Within r2SCAN meta-GGA, a neutral vacancy on the nitrogen sublattice in LiSi6N4 [Cc] (N-rich) is found to have a defect formation enthalpy ΔHf of 4.31 eV.
A neutral vacancy on the gallium sublattice in Y3Ga3Ti2O12 [Ia-3d] (Ga-rich) was studied in r2SCAN meta-GGA, where its defect formation enthalpy ΔHf equals -0.95 eV.
Within r2SCAN meta-GGA, a neutral vacancy on the platinum sublattice in Mg24Pt16Zn9 [R3m] (Pt-rich) is found to have a defect formation enthalpy ΔHf of 0.75 eV.
A neutral vacancy on the sulfur sublattice in Rb3Ac2AuS4 [P2_1/m] (S-rich) was studied in r2SCAN meta-GGA, where its defect formation enthalpy ΔHf equals 5.14 eV.
Within r2SCAN meta-GGA, a neutral vacancy on the cobalt sublattice in Nb20Co3Pt6Al [P2/m] (Co-rich) is found to have a defect formation enthalpy ΔHf of 2.07 eV.
Within r2SCAN meta-GGA, a neutral vacancy on the selenium sublattice in Ca4Al2Sb2Se3 [C2/m] (Se-rich) is found to have a defect formation enthalpy ΔHf of 4.21 eV.
Within r2SCAN meta-GGA, a neutral vacancy on the magnesium sublattice in Mg2TlIn5Si2As2P8 [P-42_1m] (Mg-rich) is found to have a defect formation enthalpy ΔHf of 4.00 eV.
A neutral vacancy on the tin sublattice in CaSn2Te3 [Immm] (Sn-rich) was studied in r2SCAN meta-GGA, where its defect formation enthalpy ΔHf equals 0.42 eV.
Within r2SCAN+rVV10, a neutral vacancy on the tellurium sublattice in K12Hg2BiTe5 [R-3m] (Te-rich) is found to have a defect formation enthalpy ΔHf of 3.86 eV.
Within r2SCAN meta-GGA, a neutral vacancy on the cadmium sublattice in Cd2Zn2PSeSBr [P222_1] (Cd-rich) is found to have a defect formation enthalpy ΔHf of 2.32 eV.
A neutral vacancy on the selenium sublattice in Sr3PbSe4 [I4/mmm] (Se-rich) was studied in r2SCAN+rVV10, where its defect formation enthalpy ΔHf equals 4.17 eV.
A neutral vacancy on the calcium sublattice in Ca6Au2Si9 [Fmm2] (Ca-rich) was studied in r2SCAN meta-GGA, where its defect formation enthalpy ΔHf equals 3.57 eV.
Within r2SCAN meta-GGA, a neutral vacancy on the nitrogen sublattice in Co4AlN5 [I-4] (N-rich) is found to have a defect formation enthalpy ΔHf of 0.94 eV.
A neutral vacancy on the oxygen sublattice in Cu3Nb2O8 [P-1] (O-rich) was studied in r2SCAN meta-GGA, where its defect formation enthalpy ΔHf equals 2.75 eV.
Within r2SCAN+rVV10, a neutral Se vacancy in LiCa3AlAs2Se2 [P2/m] (Se-rich) is found to have a defect formation enthalpy ΔHf of 5.18 eV.
A neutral vacancy on the tellurium sublattice in InAsTe3 [P2_1/m] (Te-rich) was studied in r2SCAN+rVV10, where its defect formation enthalpy ΔHf equals 1.14 eV.